Computed values

According to r2SCAN-D4/SMD//B3LYP-D4, H<sub>2</sub>F<sub>3</sub>⁻-induced splitting of Si(OSiH<sub>3</sub>)(OH)<sub>2</sub>-OH (SiO<sub>2</sub> model cluster) at its Si–O bond under aqueous conditions (1 M etchant, 3 more waters treated explicitly, associative channel) (remark: this method missed its lab check) has a Gibbs free energy of the reactant complex relative to the separated reactants at 25 °C of -4.2 kJ mol⁻¹, an activation free energy ΔG‡ from the isolated reactants to TS1 at 25 °C (H transfer with formation of the Si-F bond) of 44.8 kJ mol⁻¹, a Gibbs free energy of the first intermediate (adduct) relative to the separated reactants at 25 °C of 16.4 kJ mol⁻¹, a relative free energy at 25 °C of the adduct formed as the second intermediate, with the sum of the isolated reactants set to zero of 13.2 kJ mol⁻¹, a Gibbs energy at 25 °C of the second transition state, where the silicon–oxygen bond breaks, referenced to infinitely separated reactants of 16.6 kJ mol⁻¹ and a Gibbs free energy of the product complex relative to the separated reactants at 25 °C of -9.8 kJ mol⁻¹. At the HSE06 on r2SCAN+rVV10 geometries level, ZrO<sub>2</sub> (polar orthorhombic Pca2₁) doped with La on 6.25% of the cation sublattice and charge-balanced by vacancies on 1.56% of O sites (epitaxially strained to the (001) plane of the polar phase at -2% biaxial strain, in its own lowest-energy orientation, single Zr<sub>30</sub>La<sub>2</sub>O<sub>63</sub> SQS) (remark: not checked against measurements) shows a HOMO energy relative to the polar Pca2_1 film, anion-aligned of -0.06 eV and a CBO with respect to the polar Pca21 film, aligned at the anions of -0.07 eV.